[DFT-r2SCAN] amorphous In-Ga-Zn oxide (In:Ga:Zn = 2:1:2), O atom (bonded to 3 In and 1 Zn; 2.71 Å from the defect) at an O vacancy holding two H (charge 0; as two H on metals; the missing O was bonded to 3 In and 1 Zn; nearest metals In at 2.0 Å, Zn at 2.1 Å, In at 2.2 Å, In at 2.3 Å and Zn at 3.6 Å) (remark: not checked against measurements; a learned potential made the glass; with the core hole its sign may differ): initial-state O 1s binding-energy shift (relative to its element's mean in the defect-free film) = -0.27 eV, initial-state O 1s binding-energy shift (relative to the same atom without the defect) = 0.08 eV
[DFT-r2SCAN] amorphous In-Ga-Zn oxide (In:Ga:Zn = 2:1:3), O atom (bonded to 1 In and 3 Zn; 2.62 Å from the defect) at an O vacancy holding two H (charge +2; as one H on metal and a hydroxyl; the missing O was bonded to 3 In and 1 Zn; nearest metals In at 2.1 Å, In at 2.1 Å, Zn at 2.5 Å, In at 2.6 Å and Zn at 3.2 Å) (remark: not checked against measurements; a learned potential made the glass; without the cell's charged background, about 0.2 eV higher per unit of positive charge; with the core hole its sign may differ): initial-state O 1s binding-energy shift (relative to its element's mean in the defect-free film) = 0.93 eV, initial-state O 1s binding-energy shift (relative to the same atom without the defect) = 0.46 eV
[DFT-r2SCAN] amorphous gallium zinc oxide with an atomic Ga:Zn ratio of 1:5, O atom (bonded to 1 Ga and 3 Zn; to 1 Ga and 2 Zn without the defect; 3.49 Å from the defect) at interstitial H (charge -1; as a hydroxyl; nearest metals Zn at 2.4 Å, Zn at 2.5 Å, Zn at 2.5 Å, Zn at 2.6 Å and Ga at 2.8 Å) (remark: not checked against measurements; a learned potential made the glass; metals trap two of the electrons, and in HSE06 such forms are almost never as stable as charge +1; includes a lasting rearrangement of the glass; without the cell's charged background, about 0.2 eV higher per unit of positive charge; with the core hole its sign may differ): initial-state O 1s binding-energy shift (relative to its element's mean in the defect-free film) = 0.34 eV, initial-state O 1s binding-energy shift (relative to the same atom without the defect) = 0.44 eV
[DFT-r2SCAN] a-InGaZnO (In:Ga:Zn = 1:3:2), O atom (neighbours Ga at 1.84 Å (which has 4 O), Zn at 1.93 Å (4 O), In at 2.15 Å (5 O)), pristine, quenched model 6 (remark: not checked against measurements; a learned potential made the glass): initial-state O 1s binding-energy shift (relative to its element's mean in the defect-free film) = -0.32 eV